DFT results

formula & symmetry & case & theory & remark & result \\
\hline
δ-tungsten mononitride & P$\bar{6}$m2, no. 187 & +0.8% uniaxial deformation along [1$\bar{1}$00] & DFT (LDA) & without LO-TO splitting & highest optical phonon frequency at Γ 503 cm^-1 \\
tetragonal vanadium dioxide (VO$_2$) & I4/mmm, no. 139 & under biaxial strain of -1% in the (100) plane & DFT-PBEsol & - & density of states within about 0.4 eV of the Fermi energy 0.512 states/eV per atom; degree of spin polarisation around E$_F$ 43.58 %; maximum atom-resolved spin moment 0.706 μB; energy relative to the unstrained structure 0.549 meV per atom; average in-plane stress (tensile positive) -0.328 GPa \\
Ge3SiO8 & C2/m & -0.8% uniaxial strain along [001] & rev-vdW-DF2 & - & hole effective mass (harmonic mean over directions) 1.316 m0 \\
tetragonal VTiO$_4$ & P$\bar{4}$2$_1$m, no. 113 & +1% uniaxial deformation along [110] & PET-OMat-S (machine-learned potential) & - & volume 10.6 Å^3/atom \\